Calculated properties

r2SCAN0 predicts that an Ag_Bi^0 center in Cs4Ag2PBi (space group Amm2, orthorhombic) (32-atom supercell) has a calculated widest gap near the Fermi level of 1.622 eV and a calculated gap between filled and empty levels of 1.622 eV.